Computed values

Formula & System & Functional & Remark & Bader charge of W (ground state) [e] & Bader charge of W (with the core hole, counting its charge) [e] & Range of the initial-state W 4f7/2 shifts over the like atoms (highest less lowest) [eV] \\
\hline
clean W(110) & surface W atom (bonded to 10 W, and to Cl of the adsorbate; level with the adsorbate-free surface's top heavy atom; one of 4 alike) beside reacted SiH2Cl2 (split into SiH2 (on W) and 2 × Cl (on W)), coverage 0.88 per nm² & r2SCAN on r2SCAN+rVV10 geometries & other products may be lower & 0.13 & -0.43 & 0.12 \\